Calculated properties

| Formula | System | Functional | Remark | Result |
|---|---|---|---|---|
| Mo in place of one Si atom 0.4 Å below the Si-terminated NbSi2(10-12) surface | - | rev-vdW-DF2 | - | height of Mo above the clean surface's top atoms -0.11 Å; displacement of Mo from the lattice site 0.53 Å; distance from Mo to the nearest Si 2.50 Å; distance from Mo to the nearest Nb 2.62 Å; Bader charge of Mo -0.03 e; largest displacement of a host atom 1.06 Å |
| single Mo_Si defect 5.3 Å beneath the Si-terminated ZrSi$_{2}$(021) surface | axes c < a < b, Mo relaxes off the site | rev-vdW-DF2 | - | height of Mo above the clean surface's top atoms -3.58 Å; displacement of Mo from the lattice site 1.71 Å; distance from Mo to the nearest Si 2.33 Å; Bader charge of Mo -0.52 e; largest displacement of a host atom 0.35 Å |
| Mo in place of one Si atom in the top plane of the Si-terminated C49-TiSi2(021) surface | axes a < c < b | rev-vdW-DF2 | the real surface would probably be partly covered by its own adatoms; metastable, as the impurity lies lower away from the site | height of Mo above the clean surface's top atoms 0.11 Å; displacement of Mo from the lattice site 0.28 Å; distance from Mo to the nearest Si 2.45 Å; distance from Mo to the nearest Ti 2.62 Å; Bader charge of Mo -0.33 e; largest displacement of a host atom 0.18 Å |
| Mo_Ni in NiSi(111) (Ni/Si-terminated, site depth 0.3 Å) | axes b < a < c, Mo relaxes off the site | rev-vdW-DF2 | - | height of Mo above the clean surface's top atoms -0.64 Å; displacement of Mo from the lattice site 1.43 Å; distance from Mo to the nearest Si 2.38 Å; distance from Mo to the nearest Ni 2.71 Å; Bader charge of Mo 0.19 e; largest displacement of a host atom 0.99 Å |